a single O adatom on monolayer MoTe2
functional: r2SCAN+rVV10
shortest adatom–Te bond length at the saddle point of the hop with the lowest activation energy: 1.98 angstrom
height above the topmost atom of the clean surface at the saddle point of the lowest-barrier hop: 1.30 angstrom
q<sub>Bader</sub> at the saddle point of the easiest hop: -1.03 e
abs(m<sub>s</sub>) of the adatom from Hirshfeld partitioning, saddle point of the lowest-barrier hop: 0.04 μB